Calculated properties

Compound	Symmetry	Theory	Remark	Result
magnesium cadmium zinc selenide (MgCdZnSe3)	Cm	r2SCAN	-	length of lattice vector a 13.87 Å; lattice constant b 4.167 Å; unit-cell parameter c 5.931 Å; ρ 4.703 g/cm^3; nearest-neighbor distance averaged over all atoms 2.509 Å; mean Se–neighbor distance (4 nearest neighbors) 2.562 Å
SrHfAu2	P4/mmm	optB86b-vdW	doubtful	average Fermi velocity 3.690 10⁵ m/s